* Hf3MnFe2 in P4/mmm: DFT-r2SCAN net moment 0.00 μB per atom
* Cu2CoGeSe4 in I-4: DFT-r2SCAN net moment 0.00 μB per atom